Calculated properties

HISS run on HfO2 (hafnia) [Pca2_1], N_O defect, 3-coordinate O site, mean O–Hf bond length 2.10 Å, spin-only moments 1 μB (charge 0) and 0 μB (charge -1), charge -1 in a higher-lying local minimum (remark: such values missed their lab check) finished: vertical emission energy for radiative electron capture at charge state 0 = 2.62 eV, E_abs for electron photoemission to the conduction band from q = -1 (vertical) = 5.25 eV, vertical photoluminescence energy for hole capture at charge -1 = 1.72 eV, Franck-Condon photoionization energy for hole release from charge 0 = 4.35 eV
HSE run on diamond cubic silicon, (Al_Si + Sn_Si) complex, overall spin moment 1 μB when the defect charge is 0, 0 μB when it is -1 (remark: the pair isn't bound at some charges; such energies were too low in their lab check) finished: vertical emission energy for radiative electron capture at charge state 0 = 0.79 eV, Franck-Condon photoionization energy for hole release from charge 0 = 0.35 eV